Formula; Space group; Case; Method; Remark; Result
ordered CuGa0.5Al0.5S2; I-4, tetragonal; (110) slab; r2SCAN+rVV10; -; surface energy 0.8 J/m2
ordered Hg0.2Cd0.8S; R3m, rhombohedral; start: r²SCAN; G0W0 from r2SCAN; -; "least direct gap by G0W0 from r2SCAN 1.72 eV; excess of the least direct gap over the band gap by G0W0 from r2SCAN 0.00 eV"
dysprosium oxymolybdate; C2/c, monoclinic; -; HSE06; 4f moments left out; net moment 0.0 μB/atom
CuErGe; P6_3mc, hexagonal; (10-13) slab; r2SCAN; -; surface energy 1.5 J/m2